First-principles data

A surface Mo atom (bonded to 2 O and 10 Mo, and to S of the adsorbate; 1.1 Å below the adsorbate-free surface's top heavy atom) beside reacted HexSH (split into C6H13S (on Mo) and H (on Mo)) on Mo(110)-(2×1) with 0.5 ML of O in threefold hollow sites (coverage 0.89 per nm²) was studied in r2SCAN+rVV10 (remark: other products may be lower), where its length of the shortest molybdenum–oxygen bond equals 2.06 angstrom, its longest Mo–O bond length equals 2.08 angstrom, its shortest Mo-Mo bond distance equals 2.70 angstrom, its maximum bond distance r_max(Mo–Mo) equals 3.18 angstrom and its distance from surface Mo to the bonded S atom of the adsorbate equals 2.48 angstrom.